gas-phase dissociative electron attachment e⁻ + CoMe → Co + CH3⁻ by CCSD(T)//ωB97X-D3(BJ) (remark: not checked against measurements; spin-contaminated) => 0 K thermochemical limit for the reaction 2.50 eV
zirconium(IV) carbide (Fm-3m), Ru dissolved, chemical potentials bounded by the elemental phases or spontaneous vacancy formation, competing compounds not considered by optB86b-vdW on r²SCAN geometries (remark: the same calculation in r2SCAN missed its lab check) => activation energy for C-vacancy-mediated diffusion at equilibrium under Zr-rich conditions, referenced to the most stable site 3.45 eV, equilibrium activation energy for diffusion by the C vacancy mechanism, relative to its most stable site (C-rich limit) 7.01 eV
clean Mo(110), surface Mo atom (bonded to 10 Mo, and to O and 2 N of the adsorbate; level with the adsorbate-free surface's top heavy atom) beside intact adsorbed N2O, adsorbate coverage of 0.89 per nm² by RPBE ΔSCF on r²SCAN+rVV10 geometries (remark: at best metastable, as a reacted form is lower) => Fermi-referenced Mo 3d5/2 XPS binding energy calibrated to a single measured peak 228.16 eV, Mo 3d5/2 binding energy shift relative to the substrate peak 0.27 eV
gas-phase reaction Nb(N(CH3)2)5 → Nb(CH3NCH2)(N(CH3)2)3 + HN(CH3)2 by transition-state theory on PBE0-D3(BJ) with Lindemann falloff (remark: the same calculation in ωB97M-V missed its lab check on main-group rates) => lg(k/s⁻¹) at 300 °C in 100 Pa of N2 2.7
the gas-phase dissociative electron attachment e⁻ + NiOBr → NiO⁻ + Br by B2GP-PLYP-D3(BJ)//ωB97X-D3(BJ) (remark: not checked against measurements; a ground state's spin is unsure) => 0 K thermochemical limit for the reaction 1.24 eV
Si(100)-(2×1):Cl with one Cl per dimer atom, reaction AsH3 → AsH2* + H* (opening one of the surface's Si-Si bonds), slab cell with a surface area of 1.18 nm² by r²SCAN+rVV10 => As–Si bond length of the newly formed bond in the product 2.39 angstrom, H–Si bond length of the newly formed bond in the product 1.50 angstrom
bare C54-TiSi2(001), reaction Ru(tmm)(CO)3 → Ru(CO)3* + tmm* (Ru(tmm)(CO)3 = tricarbonyl(trimethylenemethane)ruthenium) at a full inhibitor layer of pyridine (bound by pyridine → C5H4N* + H*; 3.8 per nm²), less one molecule per cell,, 1.57 nm² cell, gas at 10 Pa by transition-state theory on optB88-vdW//r²SCAN+rVV10 (remark: not checked against measurements; an upper limit; from a constrained structure, not a true saddle; the inhibitors move aside, over an unknown barrier; the slab has a lower form; the true top may be higher; with estimated vibrations) => activation energy for reaction out of the adsorbed state from the Arrhenius equation at 250 °C 1.84 eV, common logarithm of the forward reaction rate coefficient (per second, from the adsorbed state) at 250 °C -6.3, log10 of the reactive uptake coefficient at 250 °C -17.0
amorphous InGaZnO4 with 6.9 OH per nm², reaction O-In(acac)2* + H2O → O-In(OH)(acac)* + Hacac (co-reactant's ligand exchange; following O-H* + In(acac)3 → O-In(acac)2* + Hacac; the grafted In is bonded to two O of the surface), 1.16 nm² cell by RPBE//r²SCAN+rVV10 (remark: not checked against measurements; one patch of a glass that a learned potential made) => E_ads of the unreacted molecule (negative = bound) -0.65 eV, ΔE_rxn from the separated reactants to the separated products 0.14 eV, best-site reaction energy including product desorption, from separated reactants to separated products (best of the sites found) 0.09 eV, reaction energy excluding product desorption (separated reactants to adsorbed products) 0.38 eV, E_des (product) -0.24 eV
bare W(110), reaction Mo(CO)6 → Mo(CO)5* + CO*, 1.13 nm² cell by optB88-vdW//r²SCAN+rVV10 (remark: not checked against measurements) => ΔE, separated reactants → adsorbed products, annealed surface -5.06 eV
polar orthorhombic (Pca21) HfO2 with Ba on 3.12% of the cation sites and compensating vacancies on 1.56% of the O sites, biaxially strained (-3%) (001) film, single Hf31BaO63 SQS, coherent polarization reversal through the tetragonal structure by r²SCAN+rVV10 => transition-state volume per cation 32.04 Å³, theoretical VBM–CBM gap (at the transition state) 4.3 eV
gaseous MoS⁺, quartet, cation of: molybdenum monosulfide by ωB97X-D3(BJ) => net atomic charge of molybdenum in the Hirshfeld scheme 0.91 e, net atomic charge of sulfur in the Hirshfeld scheme 0.09 e, spin population (Hirshfeld) of the molybdenum atom 3.35, spin population (Hirshfeld) of the sulfur atom -0.35
pentatitanium trisilicide (P63/mcm), titanium atoms randomly occupying silicon lattice sites, concentration 17% on the silicon sublattice, 6.2 per 100 sites overall by r²SCAN on PBEsol geometries => rough proportion of the projected density of states (PDOS) at the Fermi energy due to titanium 99 %, rough proportion of the projected density of states (PDOS) at the Fermi energy due to silicon 1 %
peroxide defect formed by hole self-trapping (charge state +2) in amorphous In-Ga-Zn-O (In:Ga:Zn = 5:1:6), Fermi level at the conduction band minimum, against the perfect film by HISS (remark: a learned potential made the glass; not checked against measurements, and a related check on crystals missed) => standard deviation over sites at the top of the valence band of the formation energy (charge +2) 0.25 eV
4H-SiC (P63mc), F on C's site next to a vacancy of C, 4H polytype, charge +3, on the C site with 4 Si at 1.89 Å and the C site with 4 Si at 1.88 to 1.90 Å, atom: Si with 2 C at 1.93 to 1.94 Å and 1 Si at 2.36 Å, 1.4 Å from the defect by r²SCAN ΔSCF (remark: such values missed their lab check; the frozen core may make Si's shifts 10 to 20% too large) => Si 2p XPS chemical shift vs. the equivalent site in the defect-free crystal 0.57 eV, Si 2p binding energy minus its site-averaged value in the defect-free lattice 0.59 eV, initial-state Si 2p binding-energy shift with respect to the corresponding site in the pristine crystal 1.23 eV, ΔEB(Si 2p) due to final-state effects (vs. the same site in the pristine host) -0.66 eV
CH3CH2CH2* -> CH3CH2CH* + H* on δ-Ni2Si(100) with Ni termination, in the b < a < c setting by RPBE//rev-vdW-DF2 (remark: not checked against measurements) => reaction energy E_rxn, non-interacting separate adsorbates 0.40 eV
wurtzite Al0.75Sc0.25N with La on 4.17% of the cation sites, stress-free, one quasi-random Al34Sc12La2N48 cell by r2SCAN (remark: the same calculation in r2SCAN+rVV10 missed its lab check) => ε∞,⊥ 5.02, ε∞,∥ 5.17
low-density amorphous SiO2, one Ar atom, lowest-energy interstitial site of one cell, centre 3.39 Å from the nearest pristine host atom, shortest contact with the host Ar···O 3.40 Å by r²SCAN on r²SCAN+rVV10 geometries (remark: not checked against measurements; the glass is a bond-switching model) => energy of solution from the gas phase (negative if energetically favourable) -0.08 eV
the reaction SiCl2F2* → SiClF2* + Cl* on Ni/Si-terminated NiSi(111) by optB88-vdW//rev-vdW-DF2 (remark: the same calculation in rev-vdW-DF2 missed its lab check) => energy barrier for the surface reaction from the adsorbed initial state 0.62 eV, transition-state energy relative to the gas-phase reactant 0.19 eV
single O atom inserted into amorphous Ru72B28, in one cell, at the most stable site, with nearby atoms B 1.44, Ru 2.04, Ru 2.10, Ru 2.16, Ru 2.44 Å away, without zero-point energy by r2SCAN (remark: not checked against measurements; a learned potential made the glass) => solution energy per atom at the most stable site relative to triplet O2 gas -0.50 eV
gaseous MnO2F, name: fluorodioxomanganese by ωB97M-V//ωB97X-D3(BJ) (remark: not checked against measurements; unsure, as CCSD(T) disagrees; a ground state's spin is unsure; spin-contaminated) => adiabatic ionization potential with rearrangement of the cation 9.30 eV
bare Cu(111), reaction [C4H9N]H* + RuO4 → [C4H9N]ORuO2(OH)* at a full inhibitor layer of butylamine (bound by BuNH2 → C4H10N* + ½ H2; 6.1 per nm²), 1.48 nm² cell, gas at 10 Pa by transition-state theory on r²SCAN+rVV10 (remark: not checked against measurements; an unconfirmed saddle; the adsorbed precursor is ionized, so this holds only at about one per cell; with estimated vibrations) => log10(r_net / s⁻¹) per site at 150 °C, competing reactions neglected -4.8, log10(r_net / s⁻¹) per site at 250 °C, competing reactions neglected -3.8, log10(r_net / s⁻¹) per site at 350 °C, competing reactions neglected -3.2
RP-type layered perovskite Ba2TiO4, film orientation: (001), biaxial strain: -2%, SG: I4/mmm by PBEsol (remark: not checked against measurements) => lowest Γ-point optical phonon frequency (28-atom cell, no LO-TO splitting) 49 cm-1, highest Γ-point optical phonon frequency (28-atom cell, without LO-TO splitting) 775 cm-1
L12 Al3Li(111) with one adsorbed C atom per cell, 111 Å² surface cell by r²SCAN + Boltzmann transport (remark: this method missed its lab check on pure metals) => diffuse scattering fraction 1 - p (0 for specular scattering) 0.777, slope of film resistivity versus inverse thickness per surface, thick-film limit 11.25 μΩ cm nm, diffuse scattering cross section per defect 10.1 Å², increase in ρt over the clean surface, normalized to 1 defect per nm² 1.46 μΩ cm nm
surface step Ir(CH2CHCH2)* + O* → Ir(CH2CHCH)* + OH* on the (111) face of iridium by rev-vdW-DF2 (remark: this method missed its lab check) => transition-state energy relative to the separately adsorbed reactants 1.39 eV